Simulation summary

PBEsol at r2SCAN's lattice predicts that a nearest-neighbor P_Si–C_O pair in α-quartz silica in No. 154 (charge +1, C1 symmetry, atom: the defect's C, with 1 P and 1 Si as neighbours) has an Einstein frequency along the stiffest axis (all other atoms fixed) of 1011 1/cm.
RPBE at r2SCAN's lattice gives the point defect Li_i in monoclinic hafnia (charge +1, C1 symmetry, atom: the defect's Li, with 5 O and 2 Hf as neighbours) an Einstein frequency along the stiffest axis (all other atoms fixed) of 694 1/cm.
r2SCAN meta-GGA gives a nearest-neighbor Ti_Si–O_C pair in 4H-silicon carbide (4H polytype, charge 0, Cs symmetry, atom: the defect's O, with 2 Si and 1 Ti as neighbours) (remark: the ground state's spin is unsure) an Einstein frequency along the stiffest axis (all other atoms fixed) of 740 1/cm, a ν̃_E (intermediate-stiffness axis, all other atoms fixed) of 553 1/cm and an Einstein wavenumber along the softest principal axis (all other atoms fixed) of 319 1/cm.
r2SCAN meta-GGA predicts that interstitial H next to interstitial O in diamond cubic Si in Fd-3m (charge -1, Cs symmetry, atom: the defect's O, with 2 Si as neighbours) has an Einstein frequency along the stiffest axis (all other atoms fixed) of 960 1/cm, a ν̃_E (intermediate-stiffness axis, all other atoms fixed) of 138 1/cm and an Einstein wavenumber along the softest principal axis (all other atoms fixed) of 134 1/cm.